r2SCAN predicts that Nb_Ru in monoclinic LiAg₃Ru₂O₆ (space group C2/m) (1 in 6) has a lattice constant a of 5.202 Å, a lattice constant b of 8.939 Å, a lattice constant c of 6.625 Å, a mean distance from the doped site to its 6 nearest neighbours of 2.012 Å and a change in volume per atom of 0.590 %.